Computed values

With HSE06 hybrid DFT, we obtain for BaSrLaO3 (C2/c) (remark: doubtful: it includes the strain energy of another functional's geometry) a ΔH_mix relative to Ba2LaO3 (Immm) and Sr2LaO3 (Immm) of 5.964 meV/atom.